HSE06 ΔSCF on r2SCAN+rVV10 geometries run on fluorinated wurtzite ZnO(10-10), with 11.9 F per nm², surface Zn atom (bonded to 3 F and O, and to Cl of the adsorbate; 1.4 Å below the adsorbate-free surface's top heavy atom; Zn-F 1.94 to 2.03 Å, Zn-O 2.09 Å, Zn-adsorbate Cl 2.45 Å) beside reacted HfCl4 (split into Cl3Hf (on F, O and Zn) and Cl (on Zn)), coverage 0.75 per nm² (remark: its lab check passed, but had no case like this; the surface is metastable, as it has a lower form; its calibration, in a metal, may not carry over; other products may be lower) finished: Zn 2p3/2 XPS peak position on a binding-energy scale zeroed at the adsorbate-free surface's vacuum level and calibrated with one measured line = 1028.57 eV
HSE06 ΔSCF on r2SCAN+rVV10 geometries run on bare a-InGaZnO₄, surface Zn atom (bonded to 3 O, and to O of the adsorbate; 1.6 Å below the adsorbate-free surface's top heavy atom) beside intact adsorbed acetic acid, surface coverage 0.86 nm⁻² (remark: its lab check passed, but had no case like this; one small patch, and a learned potential made the glass; its calibration, in a metal, may not carry over; at best metastable, as a reacted form is lower) finished: Zn 2p3/2 XPS peak position on a binding-energy scale zeroed at the adsorbate-free surface's vacuum level and calibrated with one measured line = 1027.56 eV